First-principles data

ωB97M-V//ωB97X-D3(BJ) run on the product complex of the gas-phase ligand exchange Ir(Me-amd)(CO)2 + Zn(C2H5)2 → Ir(C2H5)(CO)2 + Zn(Me-amd)(C2H5), singlet; Me-amd: N,N'-dimethylacetamidinate (remark: not checked against measurements) finished: enthalpy relative to the separated reactants at 298 K = -122.2 kJ/mol
ωB97M-V//ωB97X-D3(BJ) run on exit-channel complex of the gas-phase TiHCl₃ + SiH₄ → TiH₂Cl₂ + SiH₃Cl ligand exchange, singlet (remark: not checked against measurements) finished: enthalpy relative to the separated reactants at 298 K = 65.2 kJ/mol
PW6B95-D3(BJ)//ωB97X-D3(BJ) run on the product complex of the gas-phase ligand exchange InHCl2 + SiH4 → InH2Cl + SiH3Cl, singlet (remark: not checked against measurements) finished: enthalpy relative to the separated reactants at 298 K = -6.1 kJ/mol
PBE0-D3(BJ)//ωB97X-D3(BJ) run on the reactant complex of the gas-phase protolysis Pt(MeCp)(CH3)F2 + HF → Pt(MeCp)F3 + CH4, singlet (remark: not checked against measurements) finished: enthalpy relative to the separated reactants at 298 K = -66.7 kJ/mol
ωB97M-V//ωB97X-D3(BJ) run on pre-reaction complex of the gas-phase protolysis Ti(OH)I₃ + H₂O → Ti(OH)₂I₂ + HI, singlet (remark: not checked against measurements; a structure keeps a stray imaginary mode) finished: enthalpy relative to the separated reactants at 298 K = -40.8 kJ/mol
ωB97M-V//ωB97X-D3(BJ) run on ligand-exchange intermediate for NiCl₂(g) + AlH(CH₃)₂(g) → NiHCl(g) + Al(CH₃)₂Cl(g), triplet, with both the old and the new bonds (remark: not checked against measurements) finished: enthalpy relative to the separated reactants at 298 K = -162.5 kJ/mol
ωB97M-V//ωB97X-D3(BJ) run on the reactant complex of the gas-phase abstraction Al(CH3CH(CH3)O)(CH3)2 + O → Al(CH3C(CH3)O)(CH3)2 + OH, triplet (remark: not checked against measurements) finished: enthalpy relative to the separated reactants at 298 K = -145.8 kJ/mol
ωB97M-V//ωB97X-D3(BJ) run on reactant complex of the gas-phase silylation Cu(acac)2 + SiH2Cl2 → Cu(SiHCl2)(acac) + Hacac, doublet; Hacac: acetylacetone (enol), acac: acetylacetonate (remark: not checked against measurements) finished: enthalpy relative to the separated reactants at 298 K = -26.8 kJ/mol